[PET-OMat-S (machine-learned potential)] LiSbSe2 [R-3m]: bulk modulus = 39 GPa
[DFT (r2SCAN)] AgTaO3 [Pm-3m], on the lattice of KTaO3: mean electron mass = 0.36 m_e
[GW (G0W0@r²SCAN)] Al3N2P [Cmc21]: calculated band gap = 3.94 eV
[GFN1-xTB (tight binding)] Nb2Se3 [P21/m], (100) plane strained biaxially by +3.6%, remaining dimensions unchanged: density of states within about 0.2 eV of the Fermi level = 1.230 states/eV per atom, energy relative to the unstrained cell = 21.12 meV/atom, mean in-plane stress, positive in tension = 4.361 GPa